Computed values

At the r2SCAN + T-matrix and Boltzmann transport level, a Pb dopant on a Si site (Pb_{Si}) in 3C-SiC [No. 216] (charge state 0, 1×10²⁰ defects per cm³) (remark: this method missed its lab check) shows a reduction of the lattice thermal conductivity at 300 K of 65 % and an added thermal resistivity at 300 K of 3.8 m K/kW.